- In0.933Y0.067N (P63mc), random alloy: HSE calculated band gap 0.9 eV
- CaSn₀.₇₅Rh₀.₂₅O₃ (Pnma, orthorhombic), configurationally random alloy: HSE calculated band gap 1.4 eV
- AgGaTeS (I4̄2d, tetragonal), configurationally random alloy: HSE calculated band gap 1.4 eV
- La₀.₂₅Y₀.₇₅VO₄ (I4₁/amd, tetragonal), configurationally random alloy: HSE calculated band gap 4.5 eV
- octasulfur monoxide (S₈O) (Pca2₁, orthorhombic): r²SCAN+rVV10 calculated band gap 2.4 eV
- InAs0.111Sb0.889 (F-43m), random alloy: HSE calculated band gap 0.3 eV
- NiAsO₂ (P2/c, monoclinic): r²SCAN calculated band gap 0.0 eV
- CuIn₀.₈₇₅B₀.₁₂₅S₂ (I4̄2d, tetragonal), configurationally random alloy: HSE calculated band gap 1.4 eV
- La₀.₁₂₅Y₀.₈₇₅VO₄ (I4₁/amd, tetragonal), configurationally random alloy: HSE calculated band gap 4.5 eV
- Ba₂VAsO₇ (P1̄, triclinic), configurationally random alloy: HSE calculated band gap 5.2 eV
- CaVAlO₄ (Pnma, orthorhombic), configurationally random alloy: HSE calculated band gap 2.8 eV
- Cd₀.₃₆₇Mg₀.₆₃₃CN₂ (R3̄m, rhombohedral), configurationally random alloy: HSE calculated band gap 4.2 eV
- ZrSe₀.₇₅S₂.₂₅ (P2₁/m, monoclinic), configurationally random alloy: HSE calculated band gap 1.8 eV
- InAlSb (48.9% In) (F4̄3m, cubic), configurationally random alloy: HSE calculated band gap 1.3 eV
- Sn₂Cu₅S₇ (C2, monoclinic): r²SCAN calculated band gap 0.0 eV [experiment: Sn2Cu5S7 (C2): optical gap = 1.45 eV (film, direct, p-type, 5.3e20 cm-3 holes, Tauc plot)]
- InAlN (63.3% In) (P6₃mc, hexagonal), configurationally random alloy: HSE calculated band gap 1.9 eV
- Nb₅Se₈ (C2/m, monoclinic): r²SCAN+rVV10 calculated band gap 0.0 eV
- CdSeS (25.7% S) (F4̄3m, cubic), configurationally random alloy: HSE calculated band gap 1.6 eV
- AgSbCl6 (C2/m): r²SCAN+rVV10 calculated band gap 1.1 eV
- Hf₀.₈₇₅Zr₀.₁₂₅SiO₄ (I4₁/amd, tetragonal), configurationally random alloy: HSE calculated band gap 6.8 eV
- Sr₂Sn(Se₄)(OH)₆·6H₂O (P1̄, triclinic): r²SCAN+rVV10 calculated band gap 0.8 eV
- Ba(Y₀.₇₅La₀.₂₅)₂PdO₅ (P4/mbm, tetragonal), configurationally random alloy: HSE calculated band gap 4.0 eV
- Pb0.933Zn0.067Se (Fm-3m), random alloy: HSE calculated band gap 1.0 eV
- NiCa₂Sr (Cmcm, orthorhombic): r²SCAN+rVV10 calculated band gap 0.0 eV